First-principles data

At the r2SCAN meta-GGA level, the (110) facet of chalcopyrite BeSiAs2 (I-42d) shows a surface energy per unit area of 1.0 J m⁻². At the r2SCAN meta-GGA level, the (20-21) facet of hexagonal Au1 Gd1 Mg1 (P-62m) shows a surface energy per unit area of 1.1 J m⁻². At the r2SCAN+U+rVV10 level, the (011) facet of triclinic Cr1 O14 P4 V1 (P1) shows a surface energy per unit area of 0.8 J m⁻². At the r2SCAN meta-GGA level, the (010) surface of SrMnSi2 (Cmcm) shows a surface energy per unit area of 1.0 J m⁻². At the r2SCAN+rVV10 level, the (230) surface of HgCd3Se4 (Pmn21) shows a surface energy per unit area of 0.4 J m⁻². According to r2SCAN+rVV10, the (10-14) surface of L11 NiCu (R-3m) has a surface energy per unit area of 2.5 J m⁻². At the r2SCAN meta-GGA level, the (111) facet of L12 Co3Pt shows a surface energy per unit area of 2.1 J m⁻². According to r2SCAN meta-GGA, the (01-11) facet of trigonal Al1 Ir2 O6 (P321) has a surface energy per unit area of 2.0 J m⁻². According to r2SCAN meta-GGA, the (11-1) facet of monoclinic Br4 Nb1 Rb1 S1 (C2) has a surface energy per unit area of 0.1 J m⁻². At the r2SCAN+rVV10 level, the (010) surface of PbCuAsO4 (P-1) shows a surface energy per unit area of 0.5 J m⁻². At the r2SCAN+rVV10 level, the (110) facet of orthorhombic C1 F5 N1 O1 S1 (Pnma) shows a surface energy per unit area of 0.1 J m⁻². According to r2SCAN meta-GGA, the (110) facet of chalcopyrite LiInSe2 has a surface energy per unit area of 0.5 J m⁻². According to r2SCAN+rVV10, the (120) facet of tetragonal S1 Se4 Zn5 (I-4) has a surface energy per unit area of 0.6 J m⁻². At the r2SCAN meta-GGA level, the (10-10) facet of hexagonal Ga6 Li1 Ni6 (P6/mmm) (without spin polarization) shows a surface energy per unit area of 1.6 J m⁻². According to r2SCAN+U+rVV10, the (311) surface of Ni2SiO4 (Fd-3m) has a surface energy per unit area of 2.2 J m⁻². According to r2SCAN meta-GGA, the (001) facet of tetragonal Al1 Ga2 P3 (I-4m2) has a surface energy per unit area of 1.2 J m⁻².